Computed values

## Ba4Sr4Ca5 (space group I4/m)
r²SCAN+D3(BJ) results
DOS near EF (about ±0.4 eV): 1.392 states/eV per atom

## Cd2SnSiAs4 (space group I-4), (100) surface, 6.0 Å film
HSE results
EA: 3.56 eV

## NbW3Se7Te (space group P3m1), S substituting for Se (site 4 of 7), 1 in 21
HSE06+D3(BJ) results
remark: doubtful: it includes the strain energy of another functional's geometry
substitutional energy: -0.55 eV

## Sr2LaFe3O9 (space group P-3m1)
HSE results
net magnetic moment μ: 0.87 μ_B/atom

## NaBa2O6I (space group Fm-3m)
HSEsol results
calculated band gap: 4.67 eV

## GaAlAsSb (space group P1), neutral arsenic on the aluminum site (site 1 of 3), 36-atom supercell, elemental reference states
GGA-PBEsol results
formation energy E_f: 1.81 eV

## TaZnAl2 (space group P4/mmm), molybdenum substitutional on tantalum, substitution level 1/8
HSE results
substitutional energy: 0.52 eV

## chalcopyrite cadmium tin diphosphide, rhenium substitutional on cadmium, substitution level 1/10
LAK results
remark: doubtful: the moment doesn't fit the electron count, so bands are partly filled on this k-mesh
total magnetization of the cell: 0.500 μB
largest atomic spin magnetic moment: 0.219 μB